r²SCAN gives tetragonal ScSrSi4 (I-4m2) a volume of 20.1 Å³/atom.